{"formula": "CsMnTiBr6", "sg": "P3m1", "case": "double counting: following, kelvin: 600", "xc": "PBEsol+DMFT at 600 K", "magnetic-ion share of the DOS at whichever edge of that gap has the smaller share [%]": 84}
{"formula": "Ba7NbSi2N9", "sg": "P21/m", "xc": "r2SCAN", "E_form [eV atom⁻¹]": -1.1}
{"formula": "Mn3Cl8", "sg": "R-3m", "xc": "r²SCAN+rVV10", "calculated density [g/cm^3]": 2.88, "cohesive energy of the solid [eV atom⁻¹]": 3.22, "DOS(EF) [per eV per atom]": 0.569}
{"formula": "NaLi2AlF6", "sg": "Pc", "case": "gap: HSE06", "xc": "the Bethe-Salpeter equation (on r²SCAN's bands)", "BSE binding energy of the lowest singlet exciton [eV]": 1.863, "E(first non-dark singlet) − E(S1) [meV]": 0.000, "exciton singlet–triplet splitting [meV]": 206.0}
{"formula": "Th7Rh3", "sg": "P63mc", "xc": "r2SCAN", "net magnetization [μB/atom]": 0.0}
{"formula": "GeBPO6", "sg": "P1", "xc": "HSE06", "volume per atom [Å^3/atom]": 11}
{"formula": "MnZn2As2", "sg": "P-4m2", "xc": "r²SCAN linear response, Monte Carlo", "antiferromagnetic ordering temperature T_N from linear-response exchange parameters [K]": 255}
{"formula": "ordered K0.5Na0.5HgCl3", "sg": "Pmc21", "xc": "PET-MAD, harmonic (on a structure that the potential relaxed and DFT didn't)", "minimum optical mode frequency at Γ from a machine-learning force field (MLFF, imaginary modes negative) [cm^-1]": -9, "MLIP highest zone-center phonon frequency without the non-analytical correction [cm^-1]": 320, "lowest phonon frequency at cell-doubling wavevectors from a machine-learning potential (negative if imaginary) [cm^-1]": -17, "most negative phonon frequency (MLIP, 0 if no imaginary modes) [cm^-1]": -17, "MLIP maximum phonon frequency [cm^-1]": 322}
{"formula": "Ca2B6O11", "sg": "P4bm", "xc": "r2SCAN", "volume per atom [Å^3/atom]": 9}
{"formula": "Zn2AuGaO4", "sg": "R3m", "xc": "r2SCAN", "degree of current spin polarization (negative when minority-spin dominated) [%]": 0.0}
{"formula": "ordered Cs0.5Li1.5HgS2", "sg": "Cmme", "xc": "HSE06", "calculated energy band gap [eV]": 2.4}
{"formula": "LiAlSeBr2", "sg": "C2221", "case": "gap: HSE06, wavelength: 589, thickness: 500", "xc": "an independent-particle absorption spectrum (r²SCAN, shifted to HSE06's gap)", "calculated optical absorption edge minus bandgap [eV]": 0.12, "spread of the absorption onset energy E_onset between polarisations [eV]": 0.21, "absorption coefficient at 589 nm [per μm]": 0.00, "maximum theoretical power conversion efficiency (PCE) of a solar absorber layer 500 nm thick [%]": 0.0, "optical constant n at 589 nm": 1.91, "double refraction for 589 nm light": 0.007}
{"formula": "BaZnAsF", "sg": "P4/nmm", "case": "gap: G0W0, wavelength: 808, thickness: 500", "xc": "G0W0 from r²SCAN", "calculated G0W0 band gap used for the scissor correction of the spectrum [eV]": 1.32}
{"formula": "Na2BeCl4", "sg": "Pnma", "xc": "r²SCAN0", "calculated energy band gap [eV]": 8.2}
{"formula": "YbSO4", "sg": "P6422", "xc": "PBE", "volume per atom [Å^3/atom]": 16}
{"formula": "Cd2Os2O7", "sg": "Fd-3m", "xc": "r2SCAN", "net magnetization [μB/atom]": 0.0}
{"formula": "Ni3Sb4O6F6", "sg": "I-43m", "xc": "r2SCAN", "net magnetization [μB/atom]": 0.0}
{"formula": "FeGa2Ge", "sg": "P42/mnm", "xc": "r2SCAN", "net magnetization [μB/atom]": 0.2}
{"formula": "Ag3AsS4", "sg": "I-42m", "case": "element: Ag", "xc": "PET-MAD, harmonic, on a structure that the potential relaxed and DFT didn't", "minimum optical mode frequency at Γ from a machine-learning force field (MLFF, imaginary modes negative) [cm^-1]": 19, "MLIP highest zone-center phonon frequency without the non-analytical correction [cm^-1]": 352, "lowest phonon frequency at cell-doubling wavevectors from a machine-learning potential (negative if imaginary) [cm^-1]": 14, "most negative phonon frequency (MLIP, 0 if no imaginary modes) [cm^-1]": 0, "MLIP maximum phonon frequency [cm^-1]": 379, "first moment of the normalised phonon DOS from a machine-learned potential [cm^-1]": 164}
{"formula": "Mn4Ni3Pt", "sg": "P4/mmm", "xc": "PBE with spin-orbit coupling in second variation", "magnetocrystalline anisotropy energy density K calculated with PBE [MJ/m³]": 1.61, "magnetocrystalline anisotropy energy per magnetic atom (PBE) [meV]": 0.150, "GGA-PBE orbital moment μL of the atom with the largest local moment [μ_B]": 0.021}
{"formula": "RbLuSe2", "sg": "R-3m", "xc": "HSE06", "calculated energy band gap [eV]": 2.8}
{"formula": "CsGe2", "sg": "P63/mmc", "xc": "r2SCAN", "net magnetization [μB/atom]": 0.0}
{"formula": "NaNiAlO4", "sg": "P2/m", "xc": "HSE06", "calculated smallest direct band-gap energy Eg,dir [eV]": 2.56}
{"formula": "CsAuI2", "sg": "I-42m", "xc": "r²SCAN+rVV10", "rigidity modulus [GPa]": 5, "Young's modulus [GPa]": 13}